Simulation summary

| Formula | Space group | System | Theory | Remark | Result |
|---|---|---|---|---|---|
| ordered Ba0.5Ca0.5CuSi | P-3m1 | - | r²SCAN | - | DOS within ~0.2 eV of EF 0.654 states/eV per atom |
| Nb2RuTe4(110) surface | C2/m | 3.5 Å film | r²SCAN | - | DOS within ~0.2 eV of EF 1.301 states/eV per atom |
| ScHfSn(100) surface | P4/nmm | 12.5 Å film | GGA-PBEsol | - | DOS within ~0.2 eV of EF 0.964 states/eV per atom |
| FeSi2 (iron disilicide) | P4/mmm | (101) surface plane, 7.1 Å film | r²SCAN | - | DOS within ~0.2 eV of EF 0.389 states/eV per atom |
| BaPtIn3(100) surface | P4/nmm | 9.6 Å film | HSE12s | - | DOS within ~0.2 eV of EF 0.514 states/eV per atom |
| PtPd2Te6(10-11) surface | R-3 | 11.3 Å film | optPBE-vdW | - | DOS within ~0.2 eV of EF 0.439 states/eV per atom |
| Ti2IrSi2 | P4/mbm | (100) surface, 12.2 Å film | GGA-PBEsol | - | DOS within ~0.2 eV of EF 0.542 states/eV per atom |
| MnFeSi(10-10) surface | P-62m | 16.4 Å film | HSE06 | - | DOS within ~0.2 eV of EF 0.270 states/eV per atom; spin polarisation near the Fermi level -31.25 %; maximum spin magnetic moment on a single atom 3.848 μB |
| Zr6AuAg | I4/mmm | (100) surface, 11.2 Å film | GAM | - | DOS within ~0.2 eV of EF 1.390 states/eV per atom |
| Pd6Au3In2Sb(001) surface | Immm | 19.3 Å film | GGA-PBEsol | - | DOS within ~0.2 eV of EF 0.459 states/eV per atom |
| FeB4 (iron tetraboride) | Pnnm | (010) surface plane, 7.9 Å film | LDA | - | DOS within ~0.2 eV of EF 0.336 states/eV per atom; spin polarisation near the Fermi level -19.27 %; maximum spin magnetic moment on a single atom 0.543 μB |
| BaAu2ZnIn | I-4m2 | (100) surface, 4.5 Å film | vdW-DF3-opt2 | - | DOS within ~0.2 eV of EF 0.622 states/eV per atom |
| Ti2Fe | I4/mmm | (110) surface, 6.3 Å film | GGA-PBEsol | - | DOS within ~0.2 eV of EF 0.926 states/eV per atom |
| Pt2AuZn6 | C2/m | - | r2SCAN+SOC | - | DOS within ~0.2 eV of EF 0.248 states/eV per atom |
| NiAgCu2(11-20) surface | R3m | 6.6 Å film | GGA-PBEsol | - | DOS within ~0.2 eV of EF 0.657 states/eV per atom; spin polarisation near the Fermi level -34.71 %; maximum spin magnetic moment on a single atom 0.458 μB |
| CoAuSn4(101) surface | P4/mmm | 3.7 Å film | r²SCAN | doubtful | DOS within ~0.2 eV of EF 0.798 states/eV per atom |
| Ti2Se(100) surface | C2/m | 13.7 Å film | HISS | - | DOS within ~0.2 eV of EF 0.384 states/eV per atom |
| NpTe (neptunium monotelluride) | Fm-3m | - | PBEsol+SOC | - | DOS within ~0.2 eV of EF 3.529 states/eV per atom; maximum spin magnetic moment on a single atom 3.554 μB; maximum on-site orbital magnetic moment (absolute value) 3.467 μB |
| rock-salt InAs | Fm-3m | (110) surface, 8.0 Å film | r²SCAN | - | DOS within ~0.2 eV of EF 0.342 states/eV per atom |
| Ti2Ta2Nb2C3 | C2/m | (001) surface, 21.7 Å film | r²SCAN | - | DOS within ~0.2 eV of EF 0.539 states/eV per atom |
| TiFeCuAl(110) surface | F-43m | 8.3 Å film | rMS-RPBEl | - | DOS within ~0.2 eV of EF 0.592 states/eV per atom; spin polarisation near the Fermi level -5.44 %; maximum spin magnetic moment on a single atom 1.549 μB |
| HfMoN(100) surface | P4/nmm | 9.5 Å film | GGA-PBEsol | - | DOS within ~0.2 eV of EF 0.620 states/eV per atom |
| Au (gold) | Fm-3m | (10-11) surface plane, 12.1 Å film | GGA-PBEsol | - | DOS within ~0.2 eV of EF 0.300 states/eV per atom |
| ZrV2Ga4(101) surface | I4/mmm | 12.0 Å film | OFR2 | - | DOS within ~0.2 eV of EF 0.644 states/eV per atom |